DFT results

| Formula | Case | Functional | Remark | Segregation energy E_seg relative to the centre of the film (negative if favourable) [eV per La] |
|---|---|---|---|---|
| Pca2_1 Hf0.5Zr0.5O2 (001) slab in vacuum (6 cation layers) | polar axis c, Hf and Zr in alternate planes, 1×2 cell, with 2 × (OH⁻ added on the positive face and H⁺ added on the negative face), doped with 2 La for Hf and 1 O vacancy per 53 Å² cell, dopants in the outermost cation layer at the polarization's positive face | r2SCAN+rVV10 | this method missed its lab check; includes a lasting rearrangement of the host; the doped film is only metastable with the dopants in the middle | -1.247 |